* substitutional nitrogen impurity (N_O) in low-density (5.53 g cm⁻³) amorphous InGaZnO₄, original local environment of the O site: 2 Zn at 2.07 and 2.17 Å, 2 In at 2.09 and 2.15 Å: r²SCAN (remark: a learned potential made the glass; not checked against measurements, and a related check on crystals missed; the RPA puts such levels lower in energy; one site in one model) (1+/1-) level's depth below the conduction band minimum 0.65 eV